With r2SCAN, we obtain for Co₂Si (space group Pnma) a spin polarisation of the current, negative for the minority spin of 28 %, a lowest plasma frequency of any direction of 2.56 eV, a highest plasma frequency of any direction of 3.58 eV, a resistivity times mean free path of 17.2 10⁻¹⁶ Ω m², a resistivity times mean free path, along the best axis of 11.9 10⁻¹⁶ Ω m² and a resistivity times mean free path, along the worst axis of 24.0 10⁻¹⁶ Ω m².
Calculations on Ni₄SnZr (space group F-43m) with r2SCAN yield a spin polarisation of the current, negative for the minority spin of -7 %, a lowest plasma frequency of any direction of 2.77 eV, a highest plasma frequency of any direction of 2.77 eV, a resistivity times mean free path of 15.4 10⁻¹⁶ Ω m², a resistivity times mean free path, along the best axis of 15.4 10⁻¹⁶ Ω m² and a resistivity times mean free path, along the worst axis of 15.4 10⁻¹⁶ Ω m².
Calculations on Al₂FeRe₂Ti (space group C2/m) with r2SCAN yield a spin polarisation of the current, negative for the minority spin of 0.00 %, a lowest plasma frequency of any direction of 2.25 eV, a highest plasma frequency of any direction of 3.44 eV, a resistivity times mean free path of 18.6 10⁻¹⁶ Ω m², a resistivity times mean free path, along the best axis of 13.9 10⁻¹⁶ Ω m² and a resistivity times mean free path, along the worst axis of 28.0 10⁻¹⁶ Ω m².
With r2SCAN, we obtain for ordered Hf₀.₇₅Zr₀.₂₅Ni (space group Imm2) a spin polarisation of the current, negative for the minority spin of 0.00 %, a lowest plasma frequency of any direction of 3.04 eV, a highest plasma frequency of any direction of 4.22 eV, a resistivity times mean free path of 16.0 10⁻¹⁶ Ω m², a resistivity times mean free path, along the best axis of 12.0 10⁻¹⁶ Ω m² and a resistivity times mean free path, along the worst axis of 22.4 10⁻¹⁶ Ω m².
Calculations on Al₃Co₇ (space group C2/m) with r2SCAN yield a spin polarisation of the current, negative for the minority spin of 82 %, a lowest plasma frequency of any direction of 4.97 eV, a highest plasma frequency of any direction of 5.92 eV, a resistivity times mean free path of 11.1 10⁻¹⁶ Ω m², a resistivity times mean free path, along the best axis of 8.3 10⁻¹⁶ Ω m² and a resistivity times mean free path, along the worst axis of 14.6 10⁻¹⁶ Ω m².
With r2SCAN, we obtain for Ru₃Si₄ (space group I4₁22) a spin polarisation of the current, negative for the minority spin of 0.00 %, a lowest plasma frequency of any direction of 2.03 eV, a highest plasma frequency of any direction of 2.25 eV, a resistivity times mean free path of 25.2 10⁻¹⁶ Ω m², a resistivity times mean free path, along the best axis of 24.6 10⁻¹⁶ Ω m² and a resistivity times mean free path, along the worst axis of 25.5 10⁻¹⁶ Ω m².
Calculations on HfNi4Cu (space group R3m) with r2SCAN yield a spin polarisation of the current, negative for the minority spin of 5 %, a lowest plasma frequency of any direction of 2.67 eV, a highest plasma frequency of any direction of 3.16 eV, a resistivity times mean free path of 15.0 10⁻¹⁶ Ω m², a resistivity times mean free path, along the best axis of 13.8 10⁻¹⁶ Ω m² and a resistivity times mean free path, along the worst axis of 18.2 10⁻¹⁶ Ω m².
Calculations on Al₃Np (space group Pm-3m) with r2SCAN yield a spin polarisation of the current, negative for the minority spin of 0.00 %, a lowest plasma frequency of any direction of 3.63 eV, a highest plasma frequency of any direction of 3.63 eV, a resistivity times mean free path of 17.7 10⁻¹⁶ Ω m², a resistivity times mean free path, along the best axis of 17.7 10⁻¹⁶ Ω m² and a resistivity times mean free path, along the worst axis of 17.7 10⁻¹⁶ Ω m².
With r2SCAN, we obtain for IrLaNi (space group Imma) a spin polarisation of the current, negative for the minority spin of 0.00 %, a lowest plasma frequency of any direction of 3.02 eV, a highest plasma frequency of any direction of 3.68 eV, a resistivity times mean free path of 14.9 10⁻¹⁶ Ω m², a resistivity times mean free path, along the best axis of 13.3 10⁻¹⁶ Ω m² and a resistivity times mean free path, along the worst axis of 19.1 10⁻¹⁶ Ω m².
With r2SCAN, we obtain for Al₄FeRu₃ (space group Im-3m) a spin polarisation of the current, negative for the minority spin of 0.00 %, a lowest plasma frequency of any direction of 4.39 eV, a highest plasma frequency of any direction of 4.39 eV, a resistivity times mean free path of 13.4 10⁻¹⁶ Ω m², a resistivity times mean free path, along the best axis of 13.4 10⁻¹⁶ Ω m² and a resistivity times mean free path, along the worst axis of 13.4 10⁻¹⁶ Ω m².
With r2SCAN, we obtain for Al₂FeOsTa₂ (space group P4/mmm) a spin polarisation of the current, negative for the minority spin of 1 %, a lowest plasma frequency of any direction of 2.97 eV, a highest plasma frequency of any direction of 4.58 eV, a resistivity times mean free path of 12.4 10⁻¹⁶ Ω m², a resistivity times mean free path, along the best axis of 10.0 10⁻¹⁶ Ω m² and a resistivity times mean free path, along the worst axis of 23.6 10⁻¹⁶ Ω m².
With r2SCAN, we obtain for AlMnTi (space group Imma) a spin polarisation of the current, negative for the minority spin of 40 %, a lowest plasma frequency of any direction of 2.99 eV, a highest plasma frequency of any direction of 4.24 eV, a resistivity times mean free path of 12.9 10⁻¹⁶ Ω m², a resistivity times mean free path, along the best axis of 10.6 10⁻¹⁶ Ω m² and a resistivity times mean free path, along the worst axis of 19.3 10⁻¹⁶ Ω m².
Calculations on BeRh (space group Pm-3m) with r2SCAN yield a spin polarisation of the current, negative for the minority spin of 0.00 %, a lowest plasma frequency of any direction of 8.86 eV, a highest plasma frequency of any direction of 8.86 eV, a resistivity times mean free path of 5.5 10⁻¹⁶ Ω m², a resistivity times mean free path, along the best axis of 5.5 10⁻¹⁶ Ω m² and a resistivity times mean free path, along the worst axis of 5.5 10⁻¹⁶ Ω m².
Calculations on Al₉Ce₂Ir₃ (space group Cmcm) with r2SCAN yield a spin polarisation of the current, negative for the minority spin of 0.00 %, a lowest plasma frequency of any direction of 1.53 eV, a highest plasma frequency of any direction of 2.12 eV, a resistivity times mean free path of 38.9 10⁻¹⁶ Ω m², a resistivity times mean free path, along the best axis of 30.1 10⁻¹⁶ Ω m² and a resistivity times mean free path, along the worst axis of 59.4 10⁻¹⁶ Ω m².
With r2SCAN, we obtain for Ta2IrAl3 (space group Cmcm) a spin polarisation of the current, negative for the minority spin of 0.00 %, a lowest plasma frequency of any direction of 1.92 eV, a highest plasma frequency of any direction of 2.34 eV, a resistivity times mean free path of 32.3 10⁻¹⁶ Ω m², a resistivity times mean free path, along the best axis of 26.3 10⁻¹⁶ Ω m² and a resistivity times mean free path, along the worst axis of 39.1 10⁻¹⁶ Ω m².
Calculations on Fe5Al8 (space group I-43m) with r2SCAN yield a spin polarisation of the current, negative for the minority spin of 0.00 %, a lowest plasma frequency of any direction of 1.05 eV, a highest plasma frequency of any direction of 1.05 eV, a resistivity times mean free path of 60.2 10⁻¹⁶ Ω m², a resistivity times mean free path, along the best axis of 60.2 10⁻¹⁶ Ω m² and a resistivity times mean free path, along the worst axis of 60.2 10⁻¹⁶ Ω m².
Calculations on Al₃MnTa₂ (space group R-3m) with r2SCAN yield a spin polarisation of the current, negative for the minority spin of 0.00 %, a lowest plasma frequency of any direction of 2.06 eV, a highest plasma frequency of any direction of 2.23 eV, a resistivity times mean free path of 27.6 10⁻¹⁶ Ω m², a resistivity times mean free path, along the best axis of 25.0 10⁻¹⁶ Ω m² and a resistivity times mean free path, along the worst axis of 29.0 10⁻¹⁶ Ω m².
With r2SCAN, we obtain for TaOsIr2 (space group Cmcm) a spin polarisation of the current, negative for the minority spin of 0.00 %, a lowest plasma frequency of any direction of 4.17 eV, a highest plasma frequency of any direction of 4.74 eV, a resistivity times mean free path of 11.0 10⁻¹⁶ Ω m², a resistivity times mean free path, along the best axis of 9.5 10⁻¹⁶ Ω m² and a resistivity times mean free path, along the worst axis of 12.5 10⁻¹⁶ Ω m².
Calculations on WRh (space group Pnma) with r2SCAN yield a spin polarisation of the current, negative for the minority spin of 0.00 %, a lowest plasma frequency of any direction of 3.97 eV, a highest plasma frequency of any direction of 4.84 eV, a resistivity times mean free path of 10.7 10⁻¹⁶ Ω m², a resistivity times mean free path, along the best axis of 8.6 10⁻¹⁶ Ω m² and a resistivity times mean free path, along the worst axis of 12.4 10⁻¹⁶ Ω m².
With r2SCAN, we obtain for ReRh (space group Pnma) a spin polarisation of the current, negative for the minority spin of 0.00 %, a lowest plasma frequency of any direction of 3.83 eV, a highest plasma frequency of any direction of 4.56 eV, a resistivity times mean free path of 12.6 10⁻¹⁶ Ω m², a resistivity times mean free path, along the best axis of 10.0 10⁻¹⁶ Ω m² and a resistivity times mean free path, along the worst axis of 14.9 10⁻¹⁶ Ω m².
Calculations on C15 Ir₂Sr with r2SCAN yield a spin polarisation of the current, negative for the minority spin of 28 %, a lowest plasma frequency of any direction of 3.58 eV, a highest plasma frequency of any direction of 3.58 eV, a resistivity times mean free path of 17.1 10⁻¹⁶ Ω m², a resistivity times mean free path, along the best axis of 17.1 10⁻¹⁶ Ω m² and a resistivity times mean free path, along the worst axis of 17.1 10⁻¹⁶ Ω m².
Calculations on Al₉Ir₃Y₂ (space group Cmcm) with r2SCAN yield a spin polarisation of the current, negative for the minority spin of 0.00 %, a lowest plasma frequency of any direction of 2.18 eV, a highest plasma frequency of any direction of 3.86 eV, a resistivity times mean free path of 22.5 10⁻¹⁶ Ω m², a resistivity times mean free path, along the best axis of 16.9 10⁻¹⁶ Ω m² and a resistivity times mean free path, along the worst axis of 48.4 10⁻¹⁶ Ω m².
Calculations on Al₇Ru₅Zn (space group Cmmm) with r2SCAN yield a spin polarisation of the current, negative for the minority spin of 0.00 %, a lowest plasma frequency of any direction of 2.18 eV, a highest plasma frequency of any direction of 4.37 eV, a resistivity times mean free path of 18.1 10⁻¹⁶ Ω m², a resistivity times mean free path, along the best axis of 13.7 10⁻¹⁶ Ω m² and a resistivity times mean free path, along the worst axis of 48.5 10⁻¹⁶ Ω m².
With r2SCAN, we obtain for RuSiY (space group P4/nmm) a spin polarisation of the current, negative for the minority spin of 0.00 %, a lowest plasma frequency of any direction of 3.45 eV, a highest plasma frequency of any direction of 3.46 eV, a resistivity times mean free path of 16.4 10⁻¹⁶ Ω m², a resistivity times mean free path, along the best axis of 16.1 10⁻¹⁶ Ω m² and a resistivity times mean free path, along the worst axis of 17.0 10⁻¹⁶ Ω m².
Calculations on Ni₁₂TaTi₃ (space group Im-3m) with r2SCAN yield a spin polarisation of the current, negative for the minority spin of 0.00 %, a lowest plasma frequency of any direction of 3.00 eV, a highest plasma frequency of any direction of 3.00 eV, a resistivity times mean free path of 15.9 10⁻¹⁶ Ω m², a resistivity times mean free path, along the best axis of 15.9 10⁻¹⁶ Ω m² and a resistivity times mean free path, along the worst axis of 15.9 10⁻¹⁶ Ω m².
Calculations on BaCo₂Si₂ (space group I4/mmm) with r2SCAN yield a spin polarisation of the current, negative for the minority spin of 0.00 %, a lowest plasma frequency of any direction of 2.70 eV, a highest plasma frequency of any direction of 3.58 eV, a resistivity times mean free path of 26.2 10⁻¹⁶ Ω m², a resistivity times mean free path, along the best axis of 20.4 10⁻¹⁶ Ω m² and a resistivity times mean free path, along the worst axis of 30.4 10⁻¹⁶ Ω m².
Calculations on Ta2Co3Al (space group P63/mmc) with r2SCAN yield a spin polarisation of the current, negative for the minority spin of 11 %, a lowest plasma frequency of any direction of 2.59 eV, a highest plasma frequency of any direction of 2.96 eV, a resistivity times mean free path of 15.5 10⁻¹⁶ Ω m², a resistivity times mean free path, along the best axis of 14.2 10⁻¹⁶ Ω m² and a resistivity times mean free path, along the worst axis of 19.0 10⁻¹⁶ Ω m².
With r2SCAN, we obtain for Ru₆TaV₃ (space group P2₁/m) a spin polarisation of the current, negative for the minority spin of 0.00 %, a lowest plasma frequency of any direction of 2.11 eV, a highest plasma frequency of any direction of 3.12 eV, a resistivity times mean free path of 22.7 10⁻¹⁶ Ω m², a resistivity times mean free path, along the best axis of 17.1 10⁻¹⁶ Ω m² and a resistivity times mean free path, along the worst axis of 33.0 10⁻¹⁶ Ω m².
Calculations on Cu₆Ni₂Re₃Ta₂Ti₅ (space group P4/mmm) with r2SCAN yield a spin polarisation of the current, negative for the minority spin of -11 %, a lowest plasma frequency of any direction of 1.81 eV, a highest plasma frequency of any direction of 3.65 eV, a resistivity times mean free path of 20.7 10⁻¹⁶ Ω m², a resistivity times mean free path, along the best axis of 15.5 10⁻¹⁶ Ω m² and a resistivity times mean free path, along the worst axis of 62.3 10⁻¹⁶ Ω m².